Task: estimate the DFT-HSE06 result for Bi2ZnSe4 (bismuth zinc selenide) (space group C2/m, No. 12).
Answer: calculated least direct gap 1.57 eV, calculated band gap with spin-orbit coupling 1.06 eV and calculated least direct gap with spin-orbit coupling 1.13 eV

Task: estimate the DFT-HSE06 result for LiAgZrSe3 (lithium silver zirconium selenide) (space group P21/m, No. 11).
Answer: calculated least direct gap 1.60 eV and calculated band gap with spin-orbit coupling 1.51 eV

Q: What does DFT-HSE06 give for C3H10ClNO3 (space group P212121)?
A: The calculated least direct gap is 6.86 eV and the calculated band gap with spin-orbit coupling is 6.82 eV.

Task: estimate the DFT-HSE06 result for C12H14I2N2O8 (space group P-1, No. 2).
Answer: calculated least direct gap 4.68 eV, calculated band gap with spin-orbit coupling 4.63 eV and calculated least direct gap with spin-orbit coupling 4.68 eV

Task: estimate the DFT-r2SCAN result for Na2LiBe2H7 (sodium lithium beryllium hydride) (space group P-421m, No. 113).
Answer: calculated least direct gap 5.50 eV

Q: What does DFT-HSE06 give for Mg3K2SiAs4 (space group C222, No. 21)?
A: The calculated least direct gap is 2.01 eV and the calculated band gap with spin-orbit coupling is 1.57 eV.

Task: estimate the DFT-HSE06 result for KBiW2O8 (potassium bismuth tungsten oxide) (space group C2/c, No. 15).
Answer: calculated least direct gap 3.98 eV, calculated band gap with spin-orbit coupling 3.56 eV and calculated least direct gap with spin-orbit coupling 3.74 eV

Q: What does r²SCAN+U give for K4Mn2O7 (potassium manganese oxide) (space group C2/m, No. 12)?
A: The calculated least direct gap is 1.68 eV.